Computed values

formula & symmetry & system & functional & remark & initial-state O 1s core-level binding energy shift relative to the pristine crystal for an atom 4.2 Å from the defect center [eV] \\
\hline
monoclinic HfO2 & P2_1/c & Zr atom occupying a Hf lattice site neighboring a Ca atom occupying a Hf lattice site, in the q = -2 charge state & r2SCAN & such values missed their lab check & -0.65 \\